r²SCAN predicts that the 19 O atoms (those within 4 Å of the defect) at an O vacancy holding one H (charge +1; as H on metal; the missing O was bonded to 2 Ga and 1 Zn; nearest metals Zn at 2.0 Å, Ga at 2.5 Å, Ga at 3.3 Å, In at 3.6 Å and In at 3.7 Å) in InGaZnO4 (amorphous, low density, 4.75 g/cm³) (remark: not checked against measurements; a learned potential made the glass; includes a lasting rearrangement of the glass; without the cell's charged background, about 0.2 eV higher per unit of positive charge) has a mean O 1s ΔBE (initial state, same atoms, defective minus defect-free) of -0.10 eV.